Simulation summary

Si2CGe (P3m1), Ga substituting for Si (3-fold site), 1 in 18 by GGA-PBE → unit-cell parameter a 3.466 Å, lattice parameter c 5.974 Å, average distance from the impurity site to the 3 nearest atoms 2.226 Å, relative change in volume per atom 0.557 %
orthorhombic Fe2Co intermetallic (Cmme), (110) surface plane, 3.5 Å film by GGA-PBE → E_vac − EF 4.30 eV
monoclinic Cs2LiGaH5F (Cm) by PET-MAD-S 1.6 (machine-learned potential) → max. Γ phonon freq. (computed cell) 1685 1/cm
trigonal ordered W0.25Mo0.75N (P-3m1) by GGA-PBEsol → density of states within about 0.4 eV of the Fermi energy 0.391 states/eV per atom
rhombohedral barium hafnium nitride BaHfN2 (R3m) by GGA-PBEsol → unit-cell parameter a 3.635 Å, lattice parameter c 20.32 Å, mass density 7.367 g/cm3, mean nearest-neighbour (NN) spacing 2.133 Å, shortest nearest-neighbor distance 1.940 Å
Na4SeSO8 (F222) by MACE-MPA-0 (machine-learned potential) → bulk modulus B0 38 GPa
alpha-NiS (11-20), 8.5 Å film by r2SCAN+rVV10 → density of states within about 0.4 eV of the Fermi energy 0.730 states/eV per atom
PdNiGe2 (Pmc21), (010) surface, 6.0 Å film by optB88-vdW (remark: doubtful) → E_vac − EF 4.26 eV
tetragonal ruthenium mercury silicide Ru2HgSi (P4/mmm) by GGA-PBEsol → unit-cell parameter a 2.917 Å, lattice parameter c 6.780 Å
GeBi2Te4, I_Te defect (3-fold site) in a sheet, 1 in 16 by DFT-LDA (remark: doubtful: it includes the strain energy of another functional's geometry) → substitutional energy -0.15 eV
cubic cesium potassium tin chloride CsKSnCl6 (110) (F-43m), 14.9 Å film by GGA-PBE → valence band maximum below the vacuum level 7.24 eV
hexagonal Mg10CdPb intermetallic (P-62m), (10-10) surface plane, 14.3 Å film by GGA-PBEsol → surface energy γ 0.77 J/m2
orthorhombic strontium lead oxide SrPbO3 (Cmcm) by GGA-PBE → mass density 7.595 g/cm3, mean nearest-neighbour (NN) spacing 2.279 Å, unit-cell parameter a 3.365 Å, b 11.11 Å, lattice parameter c 8.024 Å, average distance between Pb and its 6 nearest neighbours 2.240 Å; vs experimental value: SrPbO3 (orthorhombic distorted perovskite, Pnma): density 7.79 g/cm³
HfZrTaS6 (Cm), sheet, 1 layer by PBE+D3(BJ) → ΔHf -1.39 eV atom⁻¹
Al3GaP4 (P-43m) by revPBE → ΔHf -0.58 eV atom⁻¹
rhombohedral ordered In0.5Ga0.5AlSe3 (R3) by GGA-PBE → unit-cell parameter a 6.626 Å, lattice parameter c 17.96 Å
BiSbI3Br3, sheet by PET-OMAD-S+D3(BJ) (machine-learned potential) → ΔHf -0.73 eV atom⁻¹
ordered Mg0.5Zn0.5O, (110)-oriented slab, about 8 Å thick ({100} on the underlying cubic axes), with Sn for the outermost Zn by GGA-PBEsol → mean nearest-neighbour (NN) spacing 2.105 Å, height difference Δz between the highest and lowest atoms 8.304 Å, minimum distance d_min from a substitution site to any atom in the rest of the slab 2.291 Å
hexagonal tungsten molybdenum nitride WMo2N3 (11-20) (P-6m2), 5.7 Å film by GGA-PBE → density of states within about 0.2 eV of the Fermi energy 0.412 states/eV per atom
trigonal ZnSiN2 (P3m1), Ge_N defect (next to 3 Si and 1 Zn), 1 in 18 by r2SCAN+D3(BJ) → computed maximum bandgap in the neighbourhood of the Fermi energy 1.024 eV, computed HOMO-LUMO gap 0.000 eV
zinc-blende Si0.5Ge0.5 (110) (F-43m), 15.9 Å film, hydrogen-capped by DFT-LDA → valence band maximum below the vacuum level 4.28 eV
rhombohedral NiCu2Al4 intermetallic (R3m) by EAM (force field) → cell volume per atom 14.7 Å^3/atom
Sr3CrN3 (P63/m) by AM05 → density of states within about 0.4 eV of the Fermi energy 0.301 states/eV per atom
rhombohedral BaTiO3 (R3m), Fe_Ti defect, 1 in 7 by GGA-PBE → unit-cell parameter a 5.741 Å, lattice parameter c 7.098 Å, average distance from the impurity site to the 3 nearest atoms 1.848 Å, relative change in volume per atom -0.236 %